We ran SevenNet-l3i5 (machine-learned potential) on AgCu4 (I4/m) and found that its formation energy from the elements is 0.07 eV atom⁻¹.
When NiRb3H6 (Fm-3m) is calculated with mBEEF, the formation energy from the elements is -0.14 eV atom⁻¹.
We ran LDA on Co2Fe5Mn (I4/mmm) (remark: doubtful: it includes the strain energy of another functional's geometry) and found that its formation energy from the elements is 0.07 eV atom⁻¹.
We ran MS0 on MoSnPtS6 (P3m1) (remark: doubtful: it includes the strain energy of another functional's geometry) and found that its formation energy from the elements is -0.37 eV atom⁻¹.
When Al2Cu2PtIrTi2 (P-4m2) is calculated with LDA (remark: doubtful: it includes the strain energy of another functional's geometry), the formation energy from the elements is -0.70 eV atom⁻¹.
When Rb4BeAsP (P1) is calculated with MS1 (remark: doubtful: it includes the strain energy of another functional's geometry), the formation energy from the elements is -0.43 eV atom⁻¹.
When PtSnS3Te (P3m1) is calculated with rev-vdW-DF2, the formation energy from the elements is -0.32 eV atom⁻¹.
When Cu2ZnSnO4 (P1) is calculated with HSE06, the formation energy from the elements is -1.19 eV atom⁻¹.
We ran PBEsol on BiAlCd2O6 (R3) and found that its formation energy from the elements is -1.51 eV atom⁻¹.
We ran r²SCAN on AlYCO (R-3m) and found that its formation energy from the elements is -1.92 eV atom⁻¹.
When AlIrTiCa (P4/nmm) is calculated with r²SCAN, the formation energy from the elements is -0.39 eV atom⁻¹.
We ran r²SCAN on Ru2ScZr2Mg (I4/mmm) and found that its formation energy from the elements is -0.48 eV atom⁻¹.
When Sr3SiN3 (R-3) is calculated with SCAN (remark: doubtful: it includes the strain energy of another functional's geometry), the formation energy from the elements is -1.09 eV atom⁻¹.
We ran MS-B86bl on PtRu4 (Immm) (remark: doubtful: it includes the strain energy of another functional's geometry) and found that its formation energy from the elements is 0.04 eV atom⁻¹.
We ran MACE-MPA-0 (machine-learned potential) on In2STe2 (C2/m) (remark: doubtful: it includes the strain energy of another functional's geometry) and found that its formation energy from the elements is -0.39 eV atom⁻¹.
We ran MACE-MPA-0 (machine-learned potential) on AgPd2Eu2 (C2/c) and found that its formation energy from the elements is -0.61 eV atom⁻¹.
When SnCu3Pt4 (I4/mmm) is calculated with PBEsol, the formation energy from the elements is -0.28 eV atom⁻¹.
When SnGa2CdAs4 (I-42m) is calculated with PET-OMat-S+D3(BJ) (machine-learned potential), the formation energy from the elements is -0.15 eV atom⁻¹.
We ran r²SCAN on Ni5Co5Fe2 (C2/m) (remark: doubtful: it includes the strain energy of another functional's geometry) and found that its formation energy from the elements is -0.04 eV atom⁻¹.
When Zr2WSi2 (P4/mbm) is calculated with PBEsol, the formation energy from the elements is -0.81 eV atom⁻¹.
We ran GAM on GaPdBa (P21/c) (remark: doubtful: it includes the strain energy of another functional's geometry) and found that its formation energy from the elements is -0.38 eV atom⁻¹.
When Al8Ag2Ni2W3Ru (Fmmm) is calculated with PBEsol, the formation energy from the elements is -0.17 eV atom⁻¹.
When Sc2S2Te (Immm) is calculated with SevenNet-l3i5 (machine-learned potential), the formation energy from the elements is -1.68 eV atom⁻¹.
We ran TM on C18H12Br4 (P-1) (remark: doubtful: it includes the strain energy of another functional's geometry) and found that its formation energy from the elements is -0.01 eV atom⁻¹.